{"compound": "C1 Ge1 O1 Pb1", "space_group": "#160", "method": "LAK", "density of states within about 0.2 eV of the Fermi level [states/eV per atom]": 0.066}
{"compound": "RhIrAl2", "space_group": "P4/mmm", "system": "on the lattice of RhCoAl2", "method": "r2SCAN", "density of states within about 0.2 eV of the Fermi level [states/eV per atom]": 0.221, "mean Fermi velocity [10⁵ m/s]": 4.827}
{"compound": "Al3 Cu1 Ni1", "space_group": "#156", "method": "PET-OMat-S (machine-learned potential)", "shear modulus (Hill average) [GPa]": 78.19, "Young's modulus (Hill average) [GPa]": 192.6, "elastic constant C11 [GPa]": 220.9, "elastic constant C12 [GPa]": 77.07, "elastic constant C13 [GPa]": 51.94, "elastic constant C33 [GPa]": 273.5}
{"compound": "LuTaO₄ (lutetium tantalate)", "space_group": "#4", "method": "MACE-MPA-0 (machine-learned potential)", "lowest optical phonon at the zone centre (negative if imaginary) [cm⁻¹]": 98.73}
{"compound": "SnGe2Te3", "space_group": "P-3m1", "method": "SevenNet-l3i5 (machine-learned potential)", "formation energy [eV per atom]": -0.14}
{"compound": "CoFe2Pt", "space_group": "P4/mmm", "method": "PBEsol", "remark": "not the ground state", "computed band gap [eV]": 0.00}
{"compound": "TaWMoN3", "space_group": "P-6m2", "method": "PET-OMAD-S (machine-learned potential)", "remark": "without LO-TO splitting", "highest zone-center phonon [cm⁻¹]": 548}
{"compound": "Hf1 N2 Zr1", "space_group": "#8", "method": "SevenNet-l3i5 (machine-learned potential)", "volume [Å³ per atom]": 12.0}
{"compound": "Ag3 Au1 In2", "space_group": "#187", "method": "PBEsol", "density of states within about 0.2 eV of the Fermi level [states/eV per atom]": 0.230}
{"compound": "C2 Si1 Ti1", "space_group": "#186", "system": "biaxially strained by -0.8% in the (112̄0) plane", "method": "PET-MAD-S 1.6+D3(BJ) (machine-learned potential)", "volume [Å³ per atom]": 11.4}
{"compound": "Bi1 Ge1 Sb1 Se4", "space_group": "#119", "method": "PET-OMAD-S (machine-learned potential)", "formation energy [eV per atom]": -0.20}
{"compound": "Ga₂Te₃ (digallium tritelluride)", "space_group": "#166", "method": "PBE+D3(BJ)", "volume [Å³ per atom]": 25.7}
{"compound": "Mg2 S5 Zn3", "space_group": "#160", "system": "biaxially strained by +1.5% in the (0001) plane", "method": "PBEsol", "hole mass (harmonic mean over directions) [m_e]": 0.542, "energy relative to the unstrained cell [meV/atom]": 3.402, "mean in-plane stress, positive in tension [GPa]": 1.863}
{"compound": "Mo1 Nb1 Se8 W2", "space_group": "#187", "system": "biaxially strained by -1.5% in the (0001) plane", "method": "GFN1-xTB (tight binding)", "density of states within about 0.4 eV of the Fermi level [states/eV per atom]": 0.292, "energy relative to the unstrained cell [meV/atom]": 4.416, "mean in-plane stress, positive in tension [GPa]": -2.629}
{"compound": "Al1 B1 N2", "space_group": "#156", "method": "PET-OMAD-S (machine-learned potential)", "volume [Å³ per atom]": 8.2}
{"compound": "Ba3 Mg1 Si8", "space_group": "#65", "method": "PBEsol", "volume [Å³ per atom]": 23.4}
{"compound": "2H-tungsten telluride", "space_group": "#194", "system": "biaxially strained by -4.5% in the (0001) plane", "method": "rev-vdW-DF2", "strain normal to the (0001) plane [%]": 2.373}
{"compound": "ZrHfO4", "space_group": "P4/mmm", "method": "PBEsol", "lattice constant a [Å]": 3.574, "lattice constant c [Å]": 5.054, "density [g/cm³]": 8.585, "mean distance to the nearest neighbour [Å]": 2.186, "shortest distance from Zr to its first shell of neighbours [Å]": 2.192, "longest distance from Zr to its first shell of neighbours [Å]": 2.192}
{"compound": "ScCu2InO4", "space_group": "P-3m1", "method": "HSE06", "computed band gap [eV]": 1.97}
{"compound": "In2 Se1 Te1", "space_group": "#8", "system": "biaxially strained by -3.6% in the (001) plane", "method": "PBE+D3(BJ)", "remark": "doubtful", "hole mass (harmonic mean over directions) [m_e]": 0.290, "energy relative to the unstrained cell [meV/atom]": 18.68}
{"compound": "CdGa₂O₄ (cadmium gallate)", "space_group": "#160", "system": "shear strain of +4.5% between the [11̄00] and [0001] directions", "method": "PBE", "electron effective mass [electron masses]": 0.21}
{"compound": "Pt10 Sn3 Zn3", "space_group": "#38", "system": "biaxially strained by +1.2% in the (100) plane", "method": "PBEsol", "volume [Å³ per atom]": 15.8}
{"compound": "Pt2Ni3Ge2Si3", "space_group": "P3m1", "system": "at 12 GPa", "method": "r2SCAN", "density of states within about 0.2 eV of the Fermi level [states/eV per atom]": 0.392}
{"compound": "Al2 Cd4 Cu1 Ir1", "space_group": "#160", "method": "PBEsol", "density [g/cm³]": 8.262, "mean distance to the nearest neighbour [Å]": 2.633, "lattice constant a [Å]": 4.382, "lattice constant c [Å]": 27.53, "mean distance from the Cu site to its 6 nearest neighbours [Å]": 2.733}